DFT results

According to HSE, YbMnO3 [Pnma] has a magnetization M of 1.00 μ_B/atom.
According to r²SCAN, Ni3Cs2S4 [Fmmm, #69] has a magnetization M of 0.00 μ_B/atom.
According to r2SCAN+rVV10, KSc2F7 [Cmmm] has a magnetization M of 0.00 μ_B/atom.
According to r2SCAN+rVV10, Bi4Ba8O17 [Cm, #8] has a magnetization M of 0.00 μ_B/atom.
According to GGA-PBEsol, Hf3RuRh4 [Pbam] has a magnetization M of 0.00 μ_B/atom.
According to r²SCAN, Cu2YP2 [P-3m1, #164] has a magnetization M of 0.00 μ_B/atom.
According to r²SCAN, IrFeEr [Imma, #74] (remark: 4f moments left out) has a magnetization M of 0.90 μ_B/atom.
At the r²SCAN level, MoTiN2 [Pmmn, #59] shows a magnetization M of 0.00 μ_B/atom.